Calculated properties

Within GGA-PBE, the (100) surface of TaTiSi2 (space group Cmmm) (7.1 Å film) (remark: doubtful) is found to have a N(E) within ~0.2 eV of EF of 0.723 states/eV per atom.

Within GGA-PBEsol, the (111) surface of L12 FeNi3 (space group Pm-3m) (4.0 Å film) (remark: doubtful) is found to have a N(E) within ~0.2 eV of EF of 1.151 states/eV per atom and a near-EF spin polarization of -69.49 %.

Within r²SCAN, orthorhombic PdSi is found to have a N(E) within ~0.2 eV of EF of 0.223 states/eV per atom.

Within revPBE, SiTi(010) (space group Cmmm, no. 65) (slab thickness = 6.2 Å) is found to have a N(E) within ~0.2 eV of EF of 0.748 states/eV per atom.

Co₃Fe(111) (space group Pm-3m, no. 221) (slab thickness = 4.0 Å) was studied in GGA-PBE, where its N(E) within ~0.2 eV of EF equals 1.353 states/eV per atom, its near-EF spin polarization equals -72.62 % and its maximum atom-resolved spin moment equals 2.686 μ_B.

InPb(11-20) (space group R-3m, no. 166) (slab thickness = 7.0 Å) was studied in RPBE, where its N(E) within ~0.2 eV of EF equals 0.549 states/eV per atom.

B₄Mo (space group Immm, no. 71) was studied in revPBE, where its N(E) within ~0.2 eV of EF equals 0.081 states/eV per atom.

Within r2SCAN+SOC, BiPb (space group P4/mmm, no. 123) is found to have a N(E) within ~0.2 eV of EF of 0.499 states/eV per atom and a mean Fermi velocity ⟨vF⟩ of 10.06 10⁵ m/s.

Within r²SCAN, MnP-type NiSi (space group Pnma) is found to have a N(E) within ~0.2 eV of EF of 0.245 states/eV per atom.

Within GGA-PBE, a (0001)-oriented film of Co (thickness of about 10 Å, with substitution of the outermost Co by Pd) is found to have a N(E) within ~0.2 eV of EF of 1.070 states/eV per atom, a near-EF spin polarization of -66.19 % and a maximum atom-resolved spin moment of 1.753 μ_B.

Within RPBE, orthorhombic Ag₃Sn(100) (slab thickness = 12.2 Å) is found to have a N(E) within ~0.2 eV of EF of 0.275 states/eV per atom.

Within revPBE, HSnV(11-20) (space group P-6m2, no. 187) (slab thickness = 6.5 Å) is found to have a N(E) within ~0.2 eV of EF of 0.735 states/eV per atom.

CSi₃(11-20) (space group R3m, no. 160) (slab thickness = 5.1 Å) was studied in GGA-PBEsol, where its N(E) within ~0.2 eV of EF equals 0.379 states/eV per atom.

IrO₄Ti(010) (space group P2₁/c, no. 14) (slab thickness = 4.6 Å) was studied in GGA-PBEsol, where its N(E) within ~0.2 eV of EF equals 0.814 states/eV per atom.

Within rev-vdW-DF2, GaSb₃Se₄Te₂ (space group Cm, no. 8) is found to have a N(E) within ~0.2 eV of EF of 0.076 states/eV per atom.

ordered In₀.₆Ga₀.₄(100) (space group I4/mmm, no. 139) (slab thickness = 5.1 Å) was studied in GGA-PBE (remark: doubtful), where its N(E) within ~0.2 eV of EF equals 0.533 states/eV per atom.

Within GGA-PBE, CaF2-type Al₂Pt(111) (slab thickness = 10.2 Å) is found to have a N(E) within ~0.2 eV of EF of 0.419 states/eV per atom.

Ba2CuO3 (space group Immm) was studied in r²SCAN, where its N(E) within ~0.2 eV of EF equals 0.113 states/eV per atom.

Within GGA-PBE, LaMnAs (space group P4/nmm) is found to have a N(E) within ~0.2 eV of EF of 0.669 states/eV per atom, a near-EF spin polarization of -57.41 % and a maximum atom-resolved spin moment of 1.635 μ_B.

Within LDA, the (001) surface of SrNiO2 (space group Cmcm) (3.7 Å film) is found to have a N(E) within ~0.2 eV of EF of 0.948 states/eV per atom, a near-EF spin polarization of -94.61 % and a maximum atom-resolved spin moment of 0.716 μ_B.

Within revPBE, B1 HfN(001) (slab thickness = 4.5 Å) is found to have a N(E) within ~0.2 eV of EF of 0.473 states/eV per atom.

Within GGA-PBEsol, Al₄CuRu(11-20) (space group R-3m, no. 166) (slab thickness = 6.1 Å) is found to have a N(E) within ~0.2 eV of EF of 0.634 states/eV per atom.

Within GGA-PBEsol, the (110) surface of TaVC2 (space group P4/mmm) (6.5 Å film) is found to have a N(E) within ~0.2 eV of EF of 0.654 states/eV per atom.

CHf₂N₂V(010) (space group Imm2, no. 44) (slab thickness = 8.9 Å) was studied in r2SCAN+rVV10 (remark: not the ground state; doubtful), where its N(E) within ~0.2 eV of EF equals 0.324 states/eV per atom.

CaBe2Ge2-type Ir₂LaSi₂(100) (slab thickness = 8.4 Å) was studied in GGA-PBEsol, where its N(E) within ~0.2 eV of EF equals 0.516 states/eV per atom.

Within rev-vdW-DF2, GePTe₂Ti (space group R3m, no. 160) is found to have a N(E) within ~0.2 eV of EF of 0.437 states/eV per atom.

InGaAsSb (space group R3m) was studied in RPBE, where its N(E) within ~0.2 eV of EF equals 0.106 states/eV per atom.

Within r²SCAN, ordered W₀.₅Mo₀.₅(010) (space group Cmmm, no. 65) (slab thickness = 4.5 Å) (remark: doubtful) is found to have a N(E) within ~0.2 eV of EF of 1.120 states/eV per atom.

Within GGA-PBEsol, Ge₂PdPt(100) (space group Pmn2₁, no. 31) (slab thickness = 3.6 Å) is found to have a N(E) within ~0.2 eV of EF of 0.391 states/eV per atom.

The (010) surface of ZrTiC2 (space group Pmmn) (4.5 Å film) was studied in GGA-PBE (remark: doubtful), where its N(E) within ~0.2 eV of EF equals 0.148 states/eV per atom.

The (10-10) surface of hcp Mg (space group P63/mmc) (16.5 Å film) was studied in PBE+D3(BJ), where its N(E) within ~0.2 eV of EF equals 0.478 states/eV per atom.

Within WC, AsBiMn₂(11-20) (space group P-6m2, no. 187) (slab thickness = 5.7 Å) is found to have a N(E) within ~0.2 eV of EF of 0.621 states/eV per atom, a near-EF spin polarization of -3.88 % and a maximum atom-resolved spin moment of 3.566 μ_B.